First-principles data

Task: estimate the BEEF-vdW on rev-vdW-DF2 geometries result for an ordered monolayer of the thiol C6H5F9S (R-SH → RS* + ½ H2, R = 1H,1H,2H,2H-perfluorohexyl) on pristine (111) facet of Cu (3.64 molecules per nm², 2 per cell) (remark: not checked against measurements).
Answer: surface work function prior to functionalisation 4.97 eV

Q: What does optB88-vdW on rev-vdW-DF2 geometries give for an ordered monolayer of the alkyne C14H26 (R-C≡CH → RCC* + ½ H2, R = dodecyl) on pristine (110) facet of W (4.04 molecules per nm², 2 per cell) (remark: not checked against measurements; noisy by about 0.05 eV)?
A: The surface work function prior to functionalisation is 5.07 eV.

Q: What does rev-vdW-DF2 give for an ordered monolayer of the thiol C6H6S (R-SH → RS* + ½ H2, R = phenyl) on bare Ag(111) (4.63 molecules per nm², 2 per cell) (remark: not checked against measurements)?
A: The surface work function prior to functionalisation is 4.78 eV.

Q: What does rev-vdW-DF2 give for an ordered monolayer of the carboxylic acid C13H23F3O2 (R-COOH → RCOO* + ½ H2, R = 12,12,12-trifluorododecyl) on pristine (110) facet of Mo (4.09 molecules per nm², 2 per cell) (remark: not checked against measurements)?
A: The surface work function prior to functionalisation is 4.84 eV.

Task: estimate the optB88-vdW on rev-vdW-DF2 geometries result for an ordered monolayer of the carboxylic acid C5H10O2 (R-COOH → RCOO* + ½ H2, R = butyl) on pristine (111) facet of Au (3.92 molecules per nm², 2 per cell) (remark: not checked against measurements; noisy by about 0.05 eV; without the herringbone reconstruction).
Answer: surface work function prior to functionalisation 5.51 eV

Task: estimate the optB88-vdW on rev-vdW-DF2 geometries result for an ordered monolayer of the carboxylic acid C9H18O2 (R-COOH → RCOO* + ½ H2, R = octyl) on bare Ru(0001) (5.29 molecules per nm², 1 per cell) (remark: not checked against measurements; noisy by about 0.05 eV).
Answer: surface work function prior to functionalisation 5.32 eV